r2SCAN+rVV10 predicts that ZrCl3 (C2/m) has an rms vibrational amplitude of Zr in the a direction at 298 K of 0.113 Å, a square root of the b-axis mean-square displacement of Zr at 298 K of 0.101 Å, an rms displacement of Zr along c at 298 K of 0.134 Å, an rms vibrational amplitude of Cl in the a direction at 298 K of 0.143 Å, a square root of the b-axis mean-square displacement of Cl at 298 K of 0.129 Å and an rms displacement of Cl along c at 298 K of 0.146 Å.